{"formula": "Li2MoOF5", "sg": "Cm, #8", "case": "neutral point defect Cu(i), 27-atom cell", "xc": "r2SCAN+D3(BJ)-ATM", "total spin moment ms of the cell [μ_B]": 4, "largest local magnetic moment (spin contribution) [μ_B]": 1.028}
{"formula": "Rh4NiSi2", "sg": "R-3m, #166", "case": "point defect Al(Si), 1 in 8", "xc": "HSE06 hybrid DFT", "remark": "doubtful", "total spin moment ms of the cell [μ_B]": 7.03, "largest local magnetic moment (spin contribution) [μ_B]": 1.316}
{"formula": "ScAl5N6", "sg": "P31m, #157", "case": "neutral point defect V(Al) (site 2 of 2), 36-atom cell", "xc": "optB88-vdW", "total spin moment ms of the cell [μ_B]": 3.001, "largest local magnetic moment (spin contribution) [μ_B]": 0.451}
{"formula": "Sr3Ga3N5", "sg": "P-1, #2", "case": "neutral point defect V(N) (site 2 of 5), 44-atom cell", "xc": "DFT (PBEsol)", "total spin moment ms of the cell [μ_B]": 0.998, "largest local magnetic moment (spin contribution) [μ_B]": 0.067}
{"formula": "BiRhF6", "sg": "R-3, #148", "case": "point defect Si(Bi), 1 in 4", "xc": "DFT (PBEsol)", "total spin moment ms of the cell [μ_B]": 1, "largest local magnetic moment (spin contribution) [μ_B]": 0.238}
{"formula": "MnSe", "sg": "I-4m2, #119", "case": "point defect Cu(Mn), 1 in 16", "xc": "AM05", "total spin moment ms of the cell [μ_B]": 4, "largest local magnetic moment (spin contribution) [μ_B]": 4.111}
{"formula": "I", "sg": "C2, #5", "case": "neutral point defect V(I) (site 3 of 4), 24-atom cell", "xc": "rVV10", "total spin moment ms of the cell [μ_B]": 0.981, "largest local magnetic moment (spin contribution) [μ_B]": 0.111}
{"formula": "high-pressure clinoenstatite (MgSiO3)", "sg": "C2/c", "case": "Nb substituting for Si, 1 in 8", "xc": "DFT-LDA", "total spin moment ms of the cell [μ_B]": 1, "largest local magnetic moment (spin contribution) [μ_B]": 0.728}
{"formula": "RuPd7", "sg": "Fm-3m, #225", "case": "point defect Mn(Ru), 1 in 4", "xc": "HISS", "remark": "doubtful", "total spin moment ms of the cell [μ_B]": 15.34}
{"formula": "BaRhSbO6", "sg": "P312", "case": "Pt substituting for Rh, 1 in 6", "xc": "DFT (PBEsol)", "total spin moment ms of the cell [μ_B]": 11, "largest local magnetic moment (spin contribution) [μ_B]": 0.959}
{"formula": "Co5Ni2Ge4", "sg": "P3m1, #156", "case": "point defect Pt(Co) (next to 7 Co, 6 Ge and 1 Ni), 1 in 15", "xc": "optPBE-vdW", "remark": "doubtful", "total spin moment ms of the cell [μ_B]": 9.263}
{"formula": "pyrite-type PtN2", "case": "point defect Mn(Pt), 6.25% Mn", "xc": "MGGAC", "total spin moment ms of the cell [μ_B]": 3.002, "largest local magnetic moment (spin contribution) [μ_B]": 3.237}